Hf3In3Al2 (P-62m, no. 189) by HSE06 → theoretical band gap 0.0 eV
Sc2In2Y3N7 (R3m, no. 160) by optPBE-vdW → theoretical band gap 1.0 eV